Pb2Sb2O4BrCl [#38], uniaxial [001] strain of -0.8% by r2SCAN => longest distance from Cl to its first shell of neighbours 3.744 Å, mean transverse strain 0.155 %